When the Cr-Ru-Rh compound CrRuRh4 (C2/m) is calculated with HSE06 hybrid DFT, the calculated E_gap is 0.0 eV.

When the Fe-Pd-Au compound Fe2Pd2Au (C2/m) is calculated with r2SCAN meta-GGA (remark: metallic, and in good metals electrons carry most of the heat), the B/G is 3.55, the speed of longitudinal sound waves is 4.43 km s⁻¹, the transverse sound velocity is 2.00 km s⁻¹, the mean sound velocity vm is 2.26 km s⁻¹, the Debye temperature is 275 K and the κL,min is 0.79 W/m·K.

We ran r2SCAN meta-GGA on the Sr-Sc-Mg-Sn compound Sr2ScMg3Sn4 (P-4m2) and found that its DOS(EF) is 0.30 per eV per atom.

When Rb3LiHg2F9 (P-3m1) is calculated with r2SCAN meta-GGA, the V/N is 16 Å3/atom.

When the Mn-Ir-Al compound MnIr6Al5 (Cmmm) is calculated with r2SCAN meta-GGA, the DOS(EF) is 0.14 per eV per atom.

When Y2RhIr3Si4 (yttrium rhodium iridium silicide) (P-4m2) is calculated with r2SCAN meta-GGA, the number of 4d electrons per yttrium atom in filled states is 2.1, the occupied Y 4d band centre relative to EF is -2.93 eV, the number of 4d electrons per rhodium atom in filled states is 8.4, the occupied Rh 4d band centre relative to EF is -3.25 eV, the number of 5d electrons per iridium atom in filled states is 8.1 and the occupied Ir 5d band centre relative to EF is -3.49 eV.

We ran r2SCAN meta-GGA on the Y-Zr-Au-Zn compound YZrAu4Zn2 (P4/mmm) and found that its avg. Bader charge (Y) is 1.80 e, its avg. Bader charge (Zr) is 1.81 e, its avg. Bader charge (Au) is -1.07 e and its avg. Bader charge (Zn) is 0.34 e.

We ran r2SCAN+rVV10 on C6H6OS4 (Cc) and found that its average QTAIM atomic volume of C is 9.1 Å3, its average QTAIM atomic volume of H is 6.1 Å3, its average QTAIM atomic volume of O is 17.8 Å3 and its average QTAIM atomic volume of S is 25.8 Å3.